Simulation summary

Calculations on Tm₁₉S₂₄ (C2/m, No. 12) with DFT-r2SCAN yield a charge-current spin polarization P_j (majority spin positive) of 0.00 %, a minimum plasma frequency over all directions of 0.71 eV, a maximum plasma frequency over all directions of 3.13 eV, a ρλ figure of merit of 43.3 10⁻¹⁶ Ω m², a resistivity–mean free path product along the most favorable axis of 30.1 10⁻¹⁶ Ω m² and a highest ρλ among the transport axes of 335.2 10⁻¹⁶ Ω m². Calculations on Nb₂O₃F₃ (F4̄3m, No. 216) with DFT-r2SCAN yield a charge-current spin polarization P_j (majority spin positive) of 100 %, a minimum plasma frequency over all directions of 0.25 eV, a maximum plasma frequency over all directions of 0.25 eV, a ρλ figure of merit of 774.7 10⁻¹⁶ Ω m², a resistivity–mean free path product along the most favorable axis of 774.7 10⁻¹⁶ Ω m² and a highest ρλ among the transport axes of 774.7 10⁻¹⁶ Ω m². Calculations on Sc₂SbTe (R3̄m, No. 166) with DFT-r2SCAN yield a charge-current spin polarization P_j (majority spin positive) of 0.00 %, a minimum plasma frequency over all directions of 3.76 eV, a maximum plasma frequency over all directions of 4.04 eV, a ρλ figure of merit of 17.7 10⁻¹⁶ Ω m², a resistivity–mean free path product along the most favorable axis of 17.1 10⁻¹⁶ Ω m² and a highest ρλ among the transport axes of 19.0 10⁻¹⁶ Ω m². Calculations on Lu2CN (R-3m) with DFT-r2SCAN yield a charge-current spin polarization P_j (majority spin positive) of -23 %, a minimum plasma frequency over all directions of 3.89 eV, a maximum plasma frequency over all directions of 5.06 eV, a ρλ figure of merit of 11.7 10⁻¹⁶ Ω m², a resistivity–mean free path product along the most favorable axis of 10.1 10⁻¹⁶ Ω m² and a highest ρλ among the transport axes of 17.5 10⁻¹⁶ Ω m². With r²SCAN+rVV10, we obtain for In₃ZnN₄ (P4̄3m, No. 215) a charge-current spin polarization P_j (majority spin positive) of 0.00 %, a root-mean-square Fermi speed ⟨v_F²⟩^(1/2) of 3.76 10⁵ m/s, a minimum plasma frequency over all directions of 3.17 eV, a ρλ figure of merit of 18.9 10⁻¹⁶ Ω m², a resistivity–mean free path product along the most favorable axis of 18.9 10⁻¹⁶ Ω m² and a highest ρλ among the transport axes of 18.9 10⁻¹⁶ Ω m². With DFT-r2SCAN, we obtain for NiVB₃ (Cmcm, No. 63) a charge-current spin polarization P_j (majority spin positive) of 0.00 %, a minimum plasma frequency over all directions of 2.45 eV, a maximum plasma frequency over all directions of 3.68 eV, a ρλ figure of merit of 16.3 10⁻¹⁶ Ω m², a resistivity–mean free path product along the most favorable axis of 12.8 10⁻¹⁶ Ω m² and a highest ρλ among the transport axes of 28.8 10⁻¹⁶ Ω m². With DFT-r2SCAN, we obtain for RhNiLiSb (P4/nmm, No. 129) a charge-current spin polarization P_j (majority spin positive) of 0.00 %, a minimum plasma frequency over all directions of 3.00 eV, a maximum plasma frequency over all directions of 4.76 eV, a ρλ figure of merit of 13.2 10⁻¹⁶ Ω m², a resistivity–mean free path product along the most favorable axis of 11.6 10⁻¹⁶ Ω m² and a highest ρλ among the transport axes of 18.1 10⁻¹⁶ Ω m². Calculations on Cu₄Pt (I4/m, No. 87) with DFT-r2SCAN yield a charge-current spin polarization P_j (majority spin positive) of 0.00 %, a minimum plasma frequency over all directions of 6.53 eV, a maximum plasma frequency over all directions of 6.75 eV, a ρλ figure of merit of 9.5 10⁻¹⁶ Ω m², a resistivity–mean free path product along the most favorable axis of 9.2 10⁻¹⁶ Ω m² and a highest ρλ among the transport axes of 10.0 10⁻¹⁶ Ω m². With DFT-r2SCAN, we obtain for Al₂CN (Pm, No. 6) a charge-current spin polarization P_j (majority spin positive) of -10 %, a minimum plasma frequency over all directions of 0.43 eV, a maximum plasma frequency over all directions of 6.11 eV, a ρλ figure of merit of 28.3 10⁻¹⁶ Ω m², a resistivity–mean free path product along the most favorable axis of 9.5 10⁻¹⁶ Ω m² and a root-mean-square Fermi speed ⟨v_F²⟩^(1/2) of 7.17 10⁵ m/s. Calculations on Al₃Ir₂ (Immm, No. 71) with DFT-r2SCAN yield a charge-current spin polarization P_j (majority spin positive) of 0.00 %, a minimum plasma frequency over all directions of 2.78 eV, a maximum plasma frequency over all directions of 7.06 eV, a ρλ figure of merit of 17.0 10⁻¹⁶ Ω m², a resistivity–mean free path product along the most favorable axis of 8.4 10⁻¹⁶ Ω m² and a highest ρλ among the transport axes of 39.5 10⁻¹⁶ Ω m². Calculations on D019 Ti3In (P63/mmc) with DFT-r2SCAN yield a charge-current spin polarization P_j (majority spin positive) of 0.00 %, a minimum plasma frequency over all directions of 1.87 eV, a maximum plasma frequency over all directions of 2.70 eV, a ρλ figure of merit of 24.6 10⁻¹⁶ Ω m², a resistivity–mean free path product along the most favorable axis of 16.7 10⁻¹⁶ Ω m² and a highest ρλ among the transport axes of 32.3 10⁻¹⁶ Ω m². Calculations on ZrHfB₄ (P6/mmm, No. 191) with DFT-r2SCAN yield a charge-current spin polarization P_j (majority spin positive) of 0.00 %, a minimum plasma frequency over all directions of 4.32 eV, a maximum plasma frequency over all directions of 4.77 eV, a ρλ figure of merit of 23.1 10⁻¹⁶ Ω m², a resistivity–mean free path product along the most favorable axis of 21.6 10⁻¹⁶ Ω m² and a highest ρλ among the transport axes of 27.0 10⁻¹⁶ Ω m². Calculations on WHfBaKO₆ (F4̄3m, No. 216) with r²SCAN+rVV10 yield a charge-current spin polarization P_j (majority spin positive) of 0.00 %, a root-mean-square Fermi speed ⟨v_F²⟩^(1/2) of 5.38 10⁵ m/s, a minimum plasma frequency over all directions of 3.53 eV, a ρλ figure of merit of 21.2 10⁻¹⁶ Ω m², a resistivity–mean free path product along the most favorable axis of 21.2 10⁻¹⁶ Ω m² and a highest ρλ among the transport axes of 21.2 10⁻¹⁶ Ω m². Calculations on theta-Ni₂Si with DFT-r2SCAN yield a charge-current spin polarization P_j (majority spin positive) of 0.00 %, a minimum plasma frequency over all directions of 4.58 eV, a maximum plasma frequency over all directions of 5.87 eV, a ρλ figure of merit of 8.3 10⁻¹⁶ Ω m², a resistivity–mean free path product along the most favorable axis of 7.5 10⁻¹⁶ Ω m² and a highest ρλ among the transport axes of 10.5 10⁻¹⁶ Ω m². With r²SCAN+rVV10, we obtain for NiAs-type ScTe a charge-current spin polarization P_j (majority spin positive) of 0.00 %, a root-mean-square Fermi speed ⟨v_F²⟩^(1/2) of 3.83 10⁵ m/s, a minimum plasma frequency over all directions of 2.76 eV, a ρλ figure of merit of 19.1 10⁻¹⁶ Ω m², a resistivity–mean free path product along the most favorable axis of 12.4 10⁻¹⁶ Ω m² and a highest ρλ among the transport axes of 26.2 10⁻¹⁶ Ω m². With DFT-r2SCAN, we obtain for TaBiS₂ (P6₃/mmc, No. 194) a charge-current spin polarization P_j (majority spin positive) of 0.00 %, a minimum plasma frequency over all directions of 3.82 eV, a maximum plasma frequency over all directions of 6.07 eV, a ρλ figure of merit of 12.9 10⁻¹⁶ Ω m², a resistivity–mean free path product along the most favorable axis of 10.7 10⁻¹⁶ Ω m² and a highest ρλ among the transport axes of 21.7 10⁻¹⁶ Ω m². With DFT-r2SCAN, we obtain for Pt2Au4Al (I4/mmm) a charge-current spin polarization P_j (majority spin positive) of 0.00 %, a minimum plasma frequency over all directions of 7.42 eV, a maximum plasma frequency over all directions of 8.22 eV, a ρλ figure of merit of 10.4 10⁻¹⁶ Ω m², a resistivity–mean free path product along the most favorable axis of 9.5 10⁻¹⁶ Ω m² and a highest ρλ among the transport axes of 11.0 10⁻¹⁶ Ω m². With r²SCAN+rVV10, we obtain for PdBa₂Rb₆ (P3̄m1, No. 164) a charge-current spin polarization P_j (majority spin positive) of 0.00 %, a root-mean-square Fermi speed ⟨v_F²⟩^(1/2) of 6.23 10⁵ m/s, a minimum plasma frequency over all directions of 2.64 eV, a ρλ figure of merit of 30.4 10⁻¹⁶ Ω m², a resistivity–mean free path product along the most favorable axis of 26.4 10⁻¹⁶ Ω m² and a highest ρλ among the transport axes of 43.4 10⁻¹⁶ Ω m². With DFT-r2SCAN, we obtain for Pb₂Ta₂CS₂ (R3̄m, No. 166) a charge-current spin polarization P_j (majority spin positive) of 0.00 %, a minimum plasma frequency over all directions of 2.62 eV, a maximum plasma frequency over all directions of 5.83 eV, a ρλ figure of merit of 16.2 10⁻¹⁶ Ω m², a resistivity–mean free path product along the most favorable axis of 13.4 10⁻¹⁶ Ω m² and a highest ρλ among the transport axes of 28.0 10⁻¹⁶ Ω m². Calculations on Al₃CdSb₄ (I4̄2m, No. 121) with DFT-r2SCAN yield a charge-current spin polarization P_j (majority spin positive) of 0.00 %, a minimum plasma frequency over all directions of 2.78 eV, a maximum plasma frequency over all directions of 3.09 eV, a ρλ figure of merit of 27.2 10⁻¹⁶ Ω m², a resistivity–mean free path product along the most favorable axis of 25.6 10⁻¹⁶ Ω m² and a highest ρλ among the transport axes of 31.0 10⁻¹⁶ Ω m². Calculations on IrTe₂ (P3̄m1, No. 164) with DFT-r2SCAN yield a charge-current spin polarization P_j (majority spin positive) of 0.00 %, a minimum plasma frequency over all directions of 4.02 eV, a maximum plasma frequency over all directions of 5.47 eV, a ρλ figure of merit of 13.3 10⁻¹⁶ Ω m², a resistivity–mean free path product along the most favorable axis of 11.3 10⁻¹⁶ Ω m² and a highest ρλ among the transport axes of 20.3 10⁻¹⁶ Ω m². Calculations on V2CSb (P63/mmc) with DFT-r2SCAN yield a charge-current spin polarization P_j (majority spin positive) of 0.00 %, a minimum plasma frequency over all directions of 3.18 eV, a maximum plasma frequency over all directions of 3.51 eV, a ρλ figure of merit of 17.3 10⁻¹⁶ Ω m², a resistivity–mean free path product along the most favorable axis of 15.6 10⁻¹⁶ Ω m² and a highest ρλ among the transport axes of 22.2 10⁻¹⁶ Ω m². With DFT-r2SCAN, we obtain for CaSr₄Ba (P3̄m1, No. 164) a charge-current spin polarization P_j (majority spin positive) of 0.00 %, a minimum plasma frequency over all directions of 2.01 eV, a maximum plasma frequency over all directions of 2.25 eV, a ρλ figure of merit of 35.5 10⁻¹⁶ Ω m², a resistivity–mean free path product along the most favorable axis of 28.0 10⁻¹⁶ Ω m² and a highest ρλ among the transport axes of 40.9 10⁻¹⁶ Ω m². Calculations on Ta2WRe (Fm-3m) with DFT-r2SCAN yield a charge-current spin polarization P_j (majority spin positive) of 0.00 %, a minimum plasma frequency over all directions of 6.92 eV, a maximum plasma frequency over all directions of 6.92 eV, a ρλ figure of merit of 9.2 10⁻¹⁶ Ω m², a resistivity–mean free path product along the most favorable axis of 9.2 10⁻¹⁶ Ω m² and a highest ρλ among the transport axes of 9.2 10⁻¹⁶ Ω m². With DFT-r2SCAN, we obtain for Ti4Rh3 (R-3) a charge-current spin polarization P_j (majority spin positive) of 0.00 %, a minimum plasma frequency over all directions of 2.61 eV, a maximum plasma frequency over all directions of 3.36 eV, a ρλ figure of merit of 15.2 10⁻¹⁶ Ω m², a resistivity–mean free path product along the most favorable axis of 11.8 10⁻¹⁶ Ω m² and a highest ρλ among the transport axes of 17.9 10⁻¹⁶ Ω m². Calculations on Al₃Au₂ (P3̄m1, No. 164) with r²SCAN+rVV10 yield a charge-current spin polarization P_j (majority spin positive) of 0.00 %, a root-mean-square Fermi speed ⟨v_F²⟩^(1/2) of 10.70 10⁵ m/s, a minimum plasma frequency over all directions of 6.07 eV, a ρλ figure of merit of 12.2 10⁻¹⁶ Ω m², a resistivity–mean free path product along the most favorable axis of 11.2 10⁻¹⁶ Ω m² and a highest ρλ among the transport axes of 14.6 10⁻¹⁶ Ω m². Calculations on Li₇CN₂ (P4/mmm, No. 123) with DFT-r2SCAN yield a charge-current spin polarization P_j (majority spin positive) of -67 %, a minimum plasma frequency over all directions of 1.27 eV, a maximum plasma frequency over all directions of 2.94 eV, a ρλ figure of merit of 42.2 10⁻¹⁶ Ω m², a resistivity–mean free path product along the most favorable axis of 32.2 10⁻¹⁶ Ω m² and a highest ρλ among the transport axes of 111.9 10⁻¹⁶ Ω m². With DFT-r2SCAN, we obtain for ZnGa4N5 (I-4) a charge-current spin polarization P_j (majority spin positive) of 0.00 %, a minimum plasma frequency over all directions of 2.98 eV, a maximum plasma frequency over all directions of 3.04 eV, a ρλ figure of merit of 18.4 10⁻¹⁶ Ω m², a resistivity–mean free path product along the most favorable axis of 18.3 10⁻¹⁶ Ω m² and a highest ρλ among the transport axes of 18.5 10⁻¹⁶ Ω m². With r²SCAN+rVV10, we obtain for Lu₃Se₂S₂ (Cmmm, No. 65) a charge-current spin polarization P_j (majority spin positive) of 0.00 %, a root-mean-square Fermi speed ⟨v_F²⟩^(1/2) of 8.30 10⁵ m/s, a minimum plasma frequency over all directions of 3.41 eV, a ρλ figure of merit of 26.0 10⁻¹⁶ Ω m², a resistivity–mean free path product along the most favorable axis of 23.4 10⁻¹⁶ Ω m² and a highest ρλ among the transport axes of 32.1 10⁻¹⁶ Ω m². With r²SCAN+rVV10, we obtain for TaCr2 (Fd-3m) a charge-current spin polarization P_j (majority spin positive) of 0.00 %, a root-mean-square Fermi speed ⟨v_F²⟩^(1/2) of 3.25 10⁵ m/s, a minimum plasma frequency over all directions of 4.18 eV, a ρλ figure of merit of 10.2 10⁻¹⁶ Ω m², a resistivity–mean free path product along the most favorable axis of 10.2 10⁻¹⁶ Ω m² and a highest ρλ among the transport axes of 10.2 10⁻¹⁶ Ω m². Calculations on WTiC₂ (P6₃/mmc, No. 194) with DFT-r2SCAN yield a charge-current spin polarization P_j (majority spin positive) of 0.00 %, a minimum plasma frequency over all directions of 1.58 eV, a maximum plasma frequency over all directions of 2.03 eV, a ρλ figure of merit of 58.4 10⁻¹⁶ Ω m², a resistivity–mean free path product along the most favorable axis of 51.8 10⁻¹⁶ Ω m² and a highest ρλ among the transport axes of 78.7 10⁻¹⁶ Ω m². Calculations on ScSe₂S (Cmcm, No. 63) with r²SCAN+rVV10 yield a charge-current spin polarization P_j (majority spin positive) of 0.00 %, a root-mean-square Fermi speed ⟨v_F²⟩^(1/2) of 17.17 10⁵ m/s, a minimum plasma frequency over all directions of 0.38 eV, a ρλ figure of merit of 15.7 10⁻¹⁶ Ω m², a resistivity–mean free path product along the most favorable axis of 10.4 10⁻¹⁶ Ω m² and a ħω_p,a of 8.94 eV.